- beta-cadmium diphosphide [P43212]: r2SCAN meta-GGA bulk elastic modulus 62 GPa
- BaSrH4 [P4/mmm]: r2SCAN meta-GGA bulk elastic modulus 32 GPa